| crystal | symmetry | case | method | remark | result |
|---|---|---|---|---|---|
| CoPtNi2 | I-4m2 | (100) surface, 5.4 Å thick film | DFT (r2SCAN) | doubtful | electronic density of states near the Fermi level (within about 0.2 eV) 0.950 states/eV per atom |
| Si5GeC2Sn2 | Cm | - | rSCAN | doubtful: it includes the strain energy of another functional's geometry | ΔH_mix relative to Si5Ge3Sn2 (Cm) and Si5C3Sn2 (Cm) 4.129 meV atom⁻¹ |
| TaRu | P4/mmm | - | rVV10 | - | electronic density of states near the Fermi level (within about 0.4 eV) 0.987 states/eV per atom |
| V4MnAl | P4/mmm | Nb substituting for V (next to 4 Al, 1 Mn and 9 V), 1 in 16 | MS0 | doubtful: it includes the strain energy of another functional's geometry | substitutional energy 0.3 eV |
| Mg2Zn3Ga4 | Fmmm | (110) surface, 6.6 Å film | PET-OMAD-S (machine-learned potential) | doubtful: the cells may differ in a second way, such as a distortion that only some of them made, so their differences needn't come from the stated change | γ_surf 0.7 J/m^2 |
| RhCo2Ni2Al5 | P4/mmm | - | OFR2 | - | electronic density of states near the Fermi level (within about 0.2 eV) 0.425 states/eV per atom; spin polarization near the Fermi level 5.79 %; maximum spin magnetic moment on a single atom 0.419 μB |
| CsCuF3 | I4/mcm | - | r²SCAN+SOC | - | electronic density of states near the Fermi level (within about 0.2 eV) 0.199 states/eV per atom |
| AgCu | R-3m | (11-20) surface, 6.9 Å thick film | EAM (force field) | - | γ_surf 1.1 J/m^2 |
| Mn2Pt6Ni | Fmmm | (001) surface, 11.6 Å thick film | hybrid DFT (HSE06) | not the ground state; doubtful: it includes the strain energy of another functional's geometry | γ_surf 1.9 J/m^2 |
| K3ScH6 | C2/m | - | DFT (LDA) | - | CBM effective mass 0.81 m0 |
| La5InSe4 | I4/m | - | PET-OMat-S (machine-learned potential) | - | C44 14.55 GPa; Poisson's ratio (Voigt–Reuss–Hill average) 0.294; speed of sound (longitudinal, polycrystalline) 3.830 km/s; transverse sound velocity v_t of the polycrystalline aggregate 2.068 km/s; Debye temperature Θ_D from the average sound velocity 221.4 K |
| Mg4Ag5Zn | P4/mmm | (110) surface, 6.9 Å film | r²SCAN+SOC | - | electronic density of states near the Fermi level (within about 0.2 eV) 0.322 states/eV per atom |